At the optB88-vdW//rev-vdW-DF2 level, HN(CH$_3$)$_2$(ads) → N(CH$_3$)$_2$(ads) + H(ads) on RuAl(110) with mixed Al/Ru termination (remark: not checked against measurements) shows a ΔE of reaction with adsorbates at infinite separation of 0.03 eV. According to r2SCAN+rVV10//rev-vdW-DF2, the reaction POF3* → PF3* + O* on Pt(111) (remark: not checked against measurements) has a ΔE of reaction with adsorbates at infinite separation of -0.20 eV. At the rev-vdW-DF2//r2SCAN+rVV10 level, the reaction SiMe3(NMe2) → SiMe3* + NMe2* (dissociative adsorption) on clean (0001) surface of Ru (1.01 nm² surface cell) (remark: not checked against measurements) shows an E(product, best site found) − E(separated reactants) of -1.74 eV. At the optB88-vdW//rev-vdW-DF2 level, the reaction H2* → 2 H* on Mo(110) precovered with 3.6 PF3 per nm² (1.12 nm² cell) (remark: not checked against measurements; it may split as it lands) shows a ΔE of reaction with adsorbates at infinite separation of -0.82 eV.